compound  symmetry  case  method  remark  result
In$_2$BiSbS$_2$  Cm, #8  -  rVV10  -  min. optical phonon freq. at Γ (imag. as negative) 40.49 cm^-1
silver aluminium selenide  P3m1, #156  +1.5% strain along the [1-100] axis, no transverse cell relaxation  DFT-r2SCAN  without LO-TO splitting  highest Γ-point phonon frequency 356 cm^-1
MnAlSn  I4mm  -  BEEF-vdW  -  G$_{Hill}$ 82.70 GPa; E$_{VRH}$ 202.1 GPa; C11 215.5 GPa; C12 72.71 GPa; C13 85.64 GPa
CsZnAs  P6$_3$/mmc, #194  -  DFT (LDA)  -  min. optical phonon freq. at Γ (imag. as negative) 42.78 cm^-1